With DFT (r2SCAN), we obtain for Mn2Ge (P63/mmc) a maximum local magnetic moment of 3.69 μB, a saturation magnetisation μ_0M_s of 0.00 T, an abs((N_↑ − N_↓)/(N_↑ + N_↓)) at EF of 0.00 % and an energy change from FM to the most stable non-FM ordering of -58 meV per magnetic atom.
Calculations on Li₂SiO₃ (Cmc2₁) (temperature: 300) with DFT (r2SCAN) yield a lattice contribution to the thermal conductivity at 300 K, maximized over direction (Boltzmann equation, r2SCAN functional) of 15.86 W/m·K, a lattice contribution to the thermal conductivity at 300 K (directional average, single isotope per element, r2SCAN + BTE) of 13.50 W/m·K, a proportion of heat-carrying phonon scattering due to four-phonon interactions in an r2SCAN BTE calculation at 300 K of 7.0 %, a phonon MFP at 50% of cumulative κL at 300 K from the Boltzmann transport equation with r2SCAN of 46.5 nm, a r2SCAN-BTE κl ∥ a at 300 K of 11.24 W/m·K and a κ_lat,b (300 K, BTE, r2SCAN) of 12.84 W/m·K.
Calculations on Sr₂Hf₃O₈ (strontium hafnium oxide) (C2/m) with r²SCAN0 yield an ion-clamped dielectric constant of 3.25, a lowest zone-center optical phonon frequency of 93 1/cm and a highest Γ-point phonon frequency including LO–TO splitting of 682 1/cm.
Calculations on RaBr₂ (radium bromide) (Fm3̄m) (gap: G0W0) with G0W0@r²SCAN yield a calculated G0W0 direct quasiparticle gap of 6.91 eV.
Calculations on BaFe₃PtSb₁₂ (barium iron platinum antimonide) (R3̄) with DFT (r2SCAN) yield a ρ of 8.24 g/cm3, a ΔE vs. competing phases of 17 meV per atom and an E_coh of 3.32 eV/atom.
With r²SCAN+rVV10, we obtain for Be₃SiAs₂Po₂ (P4̄m2) an E_form of -0.17 eV/atom.
Calculations on pyrite-type GeO₂ (element: Ge) with harmonic phonons in HSE06 (as a correction to r²SCAN's) yield a HSE06-calculated single-axis √⟨u²⟩ of Ge at T = 0 K of 0.032 Å and a HSE06-calculated single-axis √⟨u²⟩ of Ge at T = 298 K of 0.05 Å.
With DFT (r2SCAN), we obtain for BiSb₃ (bismuth antimonide) (R3̄m) an E_form of 0.00 eV/atom.
With DFT (r2SCAN), we obtain for Li₂CaO (lithium calcium oxide) (P4/nmm) a ρ of 1.68 g/cm3, a ΔE vs. competing phases of 21 meV per atom, an E_coh of 3.61 eV/atom and a DOS(EF) of 0.25 per eV per atom.
With DFT (r2SCAN), we obtain for orthorhombic FeSi₂ an E_form of -0.28 eV/atom. Experiment gives FeSi2 (Cmce) a formation enthalpy of -19.4 kcal/mol (β-lebeauite, 298 K).
Calculations on MnTiO3 (Pnma) with r²SCAN+U yield a net magnetization of 0.00 μB per atom.
Calculations on the Mg-Ga compound MgGa (P4₂/mnm) with DFT (r2SCAN) yield a photon-energy span of the hyperbolic band of 0.00 eV, a C*ab of 2, a L* value of 89, a color coordinate a* of 1, a b* of 2 and a lowest principal plasma energy of 3.73 eV.
With DFT (r2SCAN), we obtain for the Na-In-Al-Sn compound Na₂InAlSn₄ (C2) a net magnetization of 0.00 μB per atom.
Calculations on Cd₃Se₄ (cadmium selenide) (P4̄2₁m) with r²SCAN+D4 yield a ρ of 5.80 g/cm3 and a ΔE vs. competing phases of 71 meV per atom.
Calculations on K2GdScS4 (P2/m) with r²SCAN with the gap of HSE06, with independent particles yield an optical constant k of the film at 193 nm of 1.13 and a film refractive index at 193 nm of 2.17.
With r²SCAN+rVV10, we obtain for ScIn2S4 (P-3m1) a G of 17 GPa and an E-modulus of 43 GPa.
Calculations on FePt12O16 (Fm-3) with r²SCAN+U yield a G of 67 GPa and an E-modulus of 184 GPa.
With DFT (r2SCAN), we obtain for Ho₈Bi₃O₈Te (P3̄m1) a second-highest principal plasma energy divided by the highest of 1, a planar-surface αs of 63 %, a luminous transmittance in daylight (10 nm film) of 79 %, a Q_LSP (−ε′/ε″) at 633 nm of 0.00, a reflectance at 633 nm of 39 % and a polarization contrast in reflectance at 633 nm of 18 points.
With AMSET without the carriers' screening of phonons (r²SCAN's bands fitted to HSE06's, with spin-orbit coupling), we obtain for Na₂MgSi (sodium magnesium silicide) (F4̄3m) an AMSET hole drift mobility at T = 600 K of 37 cm²/(V s), an AMSET power factor S²σ at optimal hole doping at 600 K of 53.6 μW/(cm K²), a p-type Seebeck coefficient S (10¹⁹ cm⁻³, 600 K, AMSET) of 456 uV/K, a dimensionless figure of merit at 600 K, optimized over hole concentration, for an assumed phonon thermal conductivity of 1.43, an AMSET hole mobility along the second-best axis at 600 K of 37 cm²/(V s) and a hole POP scattering rate at 600 K (undoped crystal) of 84.5 per ps.
Calculations on Tl₆Ge₂O₇ (P3̄) with HSE06 with spin-orbit coupling yield a HSE06 direct–fundamental gap difference including SOC of 0.05 eV and a HSE06 band gap reduction due to spin-orbit coupling of 0.10 eV.
With DFT (r2SCAN), we obtain for Be₂PCl (I4̄2d) an E_form of -0.67 eV/atom.
Calculations on In₆Te₁₁Se₄ (Cm) with r²SCAN+rVV10 yield a ρ of 5.88 g/cm3, a ΔE vs. competing phases of 24 meV per atom and an E_coh of 2.94 eV/atom.
With MPB, on r²SCAN with the gap of HSE06, we obtain for LiLuTi2O6 (Pmc21) a lower wavelength bound of a waveguide's anomalous-dispersion regime of 612 nm.
Calculations on KTl2AlF6 (Fm-3m) with the Bethe-Salpeter equation (on r²SCAN's bands) yield a lowest singlet exciton binding energy from the Bethe–Salpeter equation of 0.794 eV, an E(first bright exciton) − E(S1) of 0.000 meV, a splitting between the lowest singlet and the first non-dark singlet of 0.000 meV, a total oscillator strength of the first bright excitonic transition of 11.73 per nm³, a f_osc (first bright exciton, optimal polarization) of 11.7 per nm³ and a singlet–triplet energy gap ΔEST of 829.9 meV.
With DFT (LDA), we obtain for the Sr-Al-Sn compound SrAlSn (P6₃mc) a B0 of 45 GPa.
With Boltzmann equation in PET-MAD, on a structure that the potential relaxed and DFT didn't, we obtain for CdInGaSnP₄ (P222) (temperature: 300) a coherence fraction κC/κL at 300 K (MLIP, BTE) of 0.17 %, a τ_4ph⁻¹/τ_tot⁻¹ for heat-carrying phonons at T = 300 K (machine-learned potential, Boltzmann equation) of 20.1 %, a phonon MFP at 50% of cumulative κL at 300 K from the Boltzmann transport equation with an MLIP of 241.7 nm, an a-axis lattice thermal conductivity at 300 K (BTE, machine-learned potential) of 23.97 W/m·K, a MLIP-BTE κl ∥ b at 300 K of 24.11 W/m·K and a c-axis lattice thermal conductivity at 300 K from the Boltzmann transport equation with a machine-learned potential of 24.55 W/m·K.
Calculations on Si4As2O11 (P1) with DFT (r2SCAN) yield a B0 of 22 GPa.
With hybrid DFT (HSE06), we obtain for La₃ScAlS₇ (lanthanum scandium aluminum sulfide) (P6₃) a calculated band gap of 0.00 eV.
Calculations on Zn₂In₃GaO₈ (zinc indium gallium oxide) (R3̄m) (temperature: 300, bands: hse06, carriers: electrons, doping: 19) with perturbation theory (r²SCAN) yield an ε_inf specified in the AMSET settings of 4.2.
With Boltzmann equation in r²SCAN+U, we obtain for Cs₂NiO₂ (cesium nickel oxide) (I4/mmm) (temperature: 300) a r2SCAN+U BTE mode-averaged phonon linewidth normalized by frequency at 300 K of 11.8 %.
With DFT (r2SCAN), we obtain for the (111) surface of Hg2As3P (C2) (remark: may be polar) an E_surf of 0.37 J/m2.
Calculations on BS (P-3m1) with HSE06+D3 yield an E_form of -0.51 eV/atom.